Calculated properties

Crystal, Case, Theory, Remark, Result
O(2×1)/Mo(110) with threefold-hollow adsorption at θ_O = 0.5, "Cl atom (bonded to Al) of intact adsorbed AlCl3, coverage 0.89 per nm²", RPBE ΔSCF on r2SCAN+rVV10 geometries, "its lab check passed, but had no case like this; at best metastable, as a reacted form is lower", Fermi-referenced Cl 2p3/2 XPS binding energy calibrated to a single measured peak 199.50 eV
amorphous Al2O3 with 7.2 OH per nm², "Cl atom (bonded to Ga; accepting an H bond from O; one of 3 alike) of intact adsorbed GaCl3, coverage 0.90 per nm²", PBEsol ΔSCF on r2SCAN+rVV10 geometries, "its lab check passed, but had no case like this; one small patch, and a learned potential made the glass; the surface is metastable, as it has a lower form; a bond of the surface opens", Cl 2p3/2 XPS peak position on a binding-energy scale zeroed at the adsorbate-free surface's vacuum level and calibrated with one measured line 204.22 eV
clean monoclinic HfO2(-111) slab, "Cl atom (bonded to Hf of the surface) of the adsorbed product of the step SiMe3Cl → SiMe3* + Cl*, coverage 0.76 per nm²", r2SCAN ΔSCF on r2SCAN+rVV10 geometries, "its lab check passed, but had no case like this; the product may have lower forms", Cl 2p3/2 XPS peak position on a binding-energy scale zeroed at the adsorbate-free surface's vacuum level and calibrated with one measured line 202.73 eV
bare Ru(0001), "Cl atom (in ClGe; bonded to Ge) of reacted GeCl4 (split into ClGe (on Ru) and 3 × Cl (on Ru)), coverage 0.99 per nm²", r2SCAN ΔSCF on r2SCAN+rVV10 geometries, "its lab check passed, but had no case like this; other products may be lower; a charge-transfer final state, so the main line may lie higher", Fermi-referenced Cl 2p3/2 XPS binding energy calibrated to a single measured peak 198.23 eV
Si(100)-(2×1):H with H–Si–Si–H dimers, "Cl atom (bonded to Si of the surface) of reacted ClF3 (split into Cl (on Si) and 3 × F (on Si)), coverage 0.85 per nm²", r2SCAN ΔSCF on r2SCAN+rVV10 geometries, other products may be lower, Cl 2p3/2 XPS peak position on a binding-energy scale zeroed at the adsorbate-free surface's vacuum level and calibrated with one measured line 203.82 eV
hydroxylated wz-ZnO(0001) (5.6 μ-OH nm⁻²), "Cl atom (in Cl3Hf; bonded to Hf) of the adsorbed product of the step O-H* + HfCl4 → O-HfCl3* + HCl, coverage 0.92 per nm²", HSE06 ΔSCF on r2SCAN+rVV10 geometries, "its lab check passed, but had no case like this; the slab has an unscreened polarization field; the slab's own field lowers the top's lines by roughly 0.2 eV against the substrate's; the product may have lower forms", Cl 2p3/2 XPS peak position on a binding-energy scale zeroed at the adsorbate-free surface's vacuum level and calibrated with one measured line 201.82 eV
"H/Si0.5Ge0.5(100)-(2×1) with two H per dimer, one on each atom", "Cl atom (in ClH2Si; bonded to Si) of the adsorbed product of the step Si-H* + SiH2Cl2 → Si-SiH2Cl* + HCl, coverage 0.82 per nm²", r2SCAN ΔSCF on r2SCAN+rVV10 geometries, "its lab check passed, but had no case like this; one random arrangement of the alloy; the product may have lower forms", Cl 2p3/2 XPS peak position on a binding-energy scale zeroed at the adsorbate-free surface's vacuum level and calibrated with one measured line 204.26 eV
bare Co(0001), "Cl atom (in Cl4Mo; bonded to Mo, and to 3 Co of the surface) of reacted MoCl5 (split into Cl4Mo (on Co) and Cl (on Co)), coverage 1.19 per nm²", r2SCAN ΔSCF on r2SCAN+rVV10 geometries, "its lab check passed, but had no case like this; other products may be lower", Fermi-referenced Cl 2p3/2 XPS binding energy calibrated to a single measured peak 198.95 eV